1. amorphous In-Ga-Zn oxide (In:Ga:Zn = 1:4:1), In atom (with a share of the trapped electrons; neighbours O at 2.08, 2.11, 2.26 and 2.34 Å; nearest metal Ga at 2.62 Å; 5.64 Å from the defect) at interstitial H (charge -1; as a hydroxyl; nearest metals Zn at 2.4 Å, Ga at 2.4 Å, Ga at 2.4 Å, Ga at 2.5 Å and Ga at 2.7 Å): r2SCAN meta-GGA (remark: a learned potential made the glass; metals trap two of the electrons, and in HSE06 such forms are almost never as stable as charge +1; includes a lasting rearrangement of the glass) excess s-electron population in the atomic sphere over that of the same atom in the absence of the defect 0.10